| Formula | Space group | Case | Theory | Remark | Electron affinity [eV] | experiment |
|---|---|---|---|---|---|---|
| Bi<sub>2</sub>Te<sub>2</sub>S | #160 | two-dimensional (2D) nanosheet, 3-layer-thick film | PBEsol | doubtful | 4.23 | - |
| 2H-indium monoarsenide | - | (11-20) slab, 6.4 Å thick film | PBEsol | - | 4.26 | InAs (phase not stated): electron affinity 4.9 eV (vacuum-cleaved surface) |
| strontium magnesium tetrafluoride | #36 | (010) slab, 7.4 Å thick film | PBE | - | 1.76 | - |
| hexagonal GaTe | P63/mmc | sheet, 3 layers | r²SCAN+rVV10 | - | 4.18 | - |
| galena (PbS) | Fm-3m | (110) surface, 10.6 Å film | rSCAN | - | 4.30 | PbS (Fm-3m): electron affinity 4.6 eV (300 K) |
| B<sub>2</sub>PN | - | two-dimensional (2D) nanosheet | PBEsol | - | 3.24 | - |
| ordered Mg<sub>0.5</sub>Cd<sub>0.5</sub>Te | #156 | (11-20) slab, 6.8 Å thick film | PBE | - | 3.05 | - |
| gallium(III) phosphate | #82 | (100) slab, 9.9 Å thick film | PBEsol | - | 5.27 | - |